First-principles data

When Fe2Sr2OS2Br2 (I4/mmm) is calculated with HSE12, the largest atomic spin magnetic moment is 3.632 μ_B. When H (P63/mmc) is calculated with TASK, the calculated Eg (direct) is 12.38 eV. Measurements on H2 (solid, P63/mmc) find an optical gap of 10.9 eV (electronic excitation threshold at zero pressure).